First-principles data

Formula	Symmetry	Case	Theory	Remark	Result
rock-salt CaS	Fm-3m	+0.75% biaxial strain in the (001) plane	optB88-vdW	doubtful	electron effective mass m* 0.43 mₑ
WMoS2Se2	-	two-dimensional structure, +3.2% uniaxial strain along the shortest lattice vector	rev-vdW-DF2	-	computed minimum direct band gap 1.428 eV
Sb2SeTe2	-	two-dimensional structure, +3% uniaxial strain along the shortest lattice vector, other dimensions fixed	HSE06@PBE	-	ionization potential (IP) 5.32 eV
NbWS2Se2	P-6m2, no. 187	+1% equibiaxial strain in (0001)	r²SCAN+rVV10	-	electronic DOS in a window of about ±0.2 eV centered on the Fermi energy 0.486 states/eV per atom